According to DFT-PBE, GaAlAsSb [R3m] (biaxial ε∥ = +1.5%, (0001) plane) (remark: doubtful: it includes the strain energy of another functional's geometry) has a strain energy of -3.407 meV/atom.

According to MACE-MPA-0 (machine-learned potential), rock-salt AgF [Fm-3m] (-1% biaxial strain in the (110) plane) has a strain energy of -0.002 meV/atom and a ⟨σ∥⟩ (tension positive) of 0.003 GPa.

At the DFT-PBEsol level, Cs3RbClI3 [R-3m] (biaxial ε∥ = -1%, (10-10) plane) shows a strain energy of 0.734 meV/atom and a ⟨σ∥⟩ (tension positive) of -0.276 GPa.

According to PET-OMat-S (machine-learned potential), Hf4CN2 [I-4m2] ([110] axis strained uniaxially by -1.5%) has a strain energy of 3.207 meV/atom and a uniaxial stress σ (positive in tension) of -5.114 GPa.

At the MACE-MPA-0 (machine-learned potential) level, NbO2 [I41/a] (+1.5% biaxial strain in the (001) plane) shows a strain energy of 4.315 meV/atom and a ⟨σ∥⟩ (tension positive) of 3.764 GPa.

According to DFT (LDA), Mo2S3Te [P3m1] ([0001] axis strained uniaxially by -0.75%) has a strain energy of 0.252 meV/atom and a uniaxial stress σ (positive in tension) of -0.477 GPa.

At the SevenNet-0+D3(BJ) (machine-learned potential) level, In4TeSeS2 [R3m] (under +3.38% shear between [1-100] and [0001]) shows a strain energy of -0.020 meV/atom and a shear stress τ of 0.131 GPa.

At the SevenNet-l3i5 (machine-learned potential) level, RhCo2 [P-3m1] (biaxial ε∥ = +1%, (0001) plane) shows a strain energy of 1.465 meV/atom and a ⟨σ∥⟩ (tension positive) of 1.834 GPa.

At the MACE-MPA-0 (machine-learned potential) level, Co3PdGeSi3 [R3] (-2.4% uniaxial strain along [0001]) shows a strain energy of 5.580 meV/atom and a uniaxial stress σ (positive in tension) of -6.340 GPa.

At the DFT-PBEsol level, GeSi2N4 [P21/m] (+1.6% uniaxial strain along [010], other dimensions held) (remark: doubtful) shows a strain energy of 4.079 meV/atom.

According to PET-OMAD-S (machine-learned potential), t-HfO2 (uniaxially strained by +2% along [001], zero transverse strain) has a strain energy of 3.792 meV/atom and a uniaxial stress σ (positive in tension) of 5.366 GPa.

According to EAM (force field), Fe3CoNi2 [C2/m] (+2% biaxial strain in the (001) plane) has a strain energy of 1.099 meV/atom and a ⟨σ∥⟩ (tension positive) of -0.924 GPa.

According to PET-OMat-S (machine-learned potential), a sheet of CuTe (+1.5% biaxial strain in its plane) has a strain energy of 4.246 meV/atom and a mean normal membrane stress (tension positive) of 1.303 N/m.

At the PET-OMat-S (machine-learned potential) level, MnZrO3 [R-3] ([1-100] axis strained uniaxially by -1.6%) shows a strain energy of 1.737 meV/atom and a uniaxial stress σ (positive in tension) of -2.727 GPa.

According to MACE-MPA-0 (machine-learned potential), wurtzite SiGe [P63mc] (biaxial ε∥ = +1.2%, (0001) plane) has a strain energy of 3.365 meV/atom and a ⟨σ∥⟩ (tension positive) of 2.010 GPa.

At the DFT-PBE level, rhombohedral Al4C3 [R-3m] (+3% biaxial strain in the (0001) plane) shows a strain energy of 25.17 meV/atom and a ⟨σ∥⟩ (tension positive) of 10.88 GPa.

According to PET-OMat-S (machine-learned potential), Ni4SiGe3 [Cm] ([100] axis strained uniaxially by -0.8%) has a strain energy of 0.364 meV/atom and a uniaxial stress σ (positive in tension) of -1.103 GPa.

According to DFT-PBE, Hf3CrC2N2 [P4mm] (-1% biaxial strain in the (001) plane) (remark: doubtful) has a strain energy of 4.180 meV/atom.

According to DFT-PBEsol, NiAs-type AuSn (+3% biaxial (10-10) strain at constant perpendicular cell length) (remark: doubtful) has a strain energy of 22.66 meV/atom.

At the rev-vdW-DF2 level, Hg2SSe [P3m1] ([0001] axis strained uniaxially by +1%) shows a strain energy of 0.463 meV/atom and a uniaxial stress σ (positive in tension) of 0.531 GPa.

According to PET-OMAD-S (machine-learned potential), Si5CGe4 [R3m] ([1-100] axis strained uniaxially by +2%) has a strain energy of 2.890 meV/atom and a uniaxial stress σ (positive in tension) of 2.380 GPa.

According to PET-OMat-S (machine-learned potential), TiNbVN3 [Imm2] (+3.38% shear strain between [100] and [001]) has a strain energy of 6.374 meV/atom and a shear stress τ of 6.009 GPa.

At the DFT-PBEsol level, cristobalite-type BAsO4 [I-4] (-0.75% biaxial strain in the (110) plane) shows a strain energy of 0.652 meV/atom and a ⟨σ∥⟩ (tension positive) of -0.884 GPa.

At the PET-OMat-S (machine-learned potential) level, Ti2NbVO8 [Immm] (biaxial ε∥ = -2.4%, (010) plane) shows a strain energy of 22.59 meV/atom and a ⟨σ∥⟩ (tension positive) of -14.41 GPa.

According to GFN1-xTB (tight binding), Ga3Al3NAs5 [Pm] (-2.4% uniaxial strain along [001]) has a strain energy of 3.555 meV/atom and a uniaxial stress σ (positive in tension) of -2.320 GPa.

At the PET-OMat-S (machine-learned potential) level, spinel ZnCr2S4 [Fd-3m] (-1.5% uniaxial strain along [001]) shows a strain energy of 0.941 meV/atom and a uniaxial stress σ (positive in tension) of -1.143 GPa.

According to hybrid DFT (HSE06), Sc3AlN4 [Pm] (biaxial ε∥ = -2%, (010) plane) (remark: doubtful: it includes the strain energy of another functional's geometry) has a strain energy of 2.915 meV/atom.

At the DFT-PBE level, alpha-CsCl (biaxial ε∥ = -1.5%, (111) plane) shows a strain energy of 1.252 meV/atom and a ⟨σ∥⟩ (tension positive) of -0.310 GPa.

At the CHGNet 0.3.0 (machine-learned potential) level, TiSiO4 [C2] (biaxial ε∥ = -1%, (001) plane) shows a strain energy of 1.115 meV/atom and a ⟨σ∥⟩ (tension positive) of -0.760 GPa.

At the MACE-MPA-0 (machine-learned potential) level, HfSnS2Se2 [Cm] (biaxial ε∥ = +2.4%, (001) plane) shows a strain energy of 6.509 meV/atom and a ⟨σ∥⟩ (tension positive) of 1.615 GPa.

At the non-SCC DFTB (tight binding) level, SiO2 [Ima2] (+1.5% biaxial (001) strain at constant perpendicular cell length) shows a strain energy of 3.317 meV/atom and a ⟨σ∥⟩ (tension positive) of 2.112 GPa.

According to MACE-MPA-0 (machine-learned potential), Ag2CuSn [Pmm2] (+2% biaxial strain in the (001) plane) has a strain energy of 3.519 meV/atom and a ⟨σ∥⟩ (tension positive) of 1.546 GPa.